DFT results

According to r²SCAN + SOC, YbBr2 [Pnnm] has a valence spin splitting of 0.00 meV, a valence spin splitting coefficient α of 0.00 eV Å, a conduction spin splitting of 0.00 meV and a conduction spin splitting coefficient α of 0.00 eV Å.